NbGa3 [I4/mmm], -0.8% uniaxial strain along [001]
functional: DFT (r2SCAN)
lattice parameter a: 3.796 Å
lattice parameter c: 8.651 Å
density: 8.048 g/cm³
average distance from each atom to its closest neighbor: 2.684 Å
shortest Ga nearest-neighbour distance: 2.684 Å
longest Ga–neighbour distance in the first coordination sphere: 2.877 Å
observed: unstrained NbGa3 (D022, I4/mmm): a = 3.79, c = 8.731 Å